Computed values

Compound; Symmetry; Functional; in-plane me* [m_e]; Electron DOS mass mde [m_e]; 300 K effective density of conduction-band states NC [per cm³]; Energy distance from the lowest conduction band to the next [eV]; Hole eff. mass [m_e]; Effective hole mass in the layer plane [m_e]
Rb(H2)(SeH); Pmc21; r2SCAN+rVV10; 1.2; 1.6; 5e+19; 0.20; 1.3; 0.87
SnSeS; Pmn21; r2SCAN+rVV10; 0.35; 0.65; 1.3e+19; 0.00; 0.56; 0.42